Rb<sub>2</sub>K<sub>2</sub>SeTe (R3m) / HSE06 (remark: doubtful: it includes the strain energy of another functional's geometry) / ΔH<sub>mix</sub> relative to Rb<sub>4</sub>SeTe (R-3m) and K<sub>4</sub>SeTe (R-3m) 7.817 meV atom⁻¹